First-principles data

We ran r2SCAN meta-GGA on RhInSn (space group F-43m) and found that its bulk modulus B is 113 GPa. We ran r2SCAN meta-GGA on Li2KBO3 (space group #62) and found that its bulk modulus B is 52 GPa.